First-principles data

Compound  System  Method  Remark  Result
Zn-site-doped ZnO (P63mc, [Ga]/([Ga]+[Zn]) = 6.25%, N_Ga = 2.6×10²¹ cm⁻³)  periodically repeated neutral dopants, lattice constants fixed at the undoped r2SCAN values, no SOC  LAK on r2SCAN geometries  the same calculation in HSE06 missed its lab check  optical effective mass along c (undoped host with as many electrons in rigid bands) 0.567 m_e; optical effective mass perpendicular to c (undoped host with as many electrons in rigid bands) 0.586 m_e
2H-MoSe2 (P63/mmc) substitutionally doped with phosphorus to 5.0×10²⁰ cm⁻³ (1.56% of the selenium sites)  layered bulk, periodic dopants (q = 0), undoped r2SCAN+rVV10 cell, w/o SOC  TASK on r2SCAN+rVV10 geometries  the same calculation in HSE06 missed its lab check  optical effective mass along c (undoped host with as many holes in rigid bands) 1.30 m_e; optical effective mass perpendicular to c (undoped host with as many holes in rigid bands) 0.833 m_e
tetragonal SnO2 (P42/mnm) with 6.25% of the Sn atoms replaced by Ta (1.7×10²¹ cm⁻³)  periodically repeated neutral dopants, lattice constants fixed at the undoped r2SCAN values, no SOC  HSE06 on r2SCAN geometries  this method missed its lab check  optical effective mass along c (undoped host with as many electrons in rigid bands) 0.376 m_e; optical effective mass perpendicular to c (undoped host with as many electrons in rigid bands) 0.463 m_e
Ce-substituted InGaZnO4 (R3m, 25% of the In sublattice, 3.1×10²¹ cm⁻³)  periodically doped crystal, Ga and Zn segregated by layer, neutral dopants, cell held at the pristine r2SCAN size and shape, no spin-orbit interaction  LAK on r2SCAN geometries  the same calculation in HSE06 missed its lab check; dopant states pin the Fermi level, so the carrier count is an estimate  optical effective mass along c (undoped host with as many electrons in rigid bands) 0.341 m_e; optical effective mass perpendicular to c (undoped host with as many electrons in rigid bands) 0.339 m_e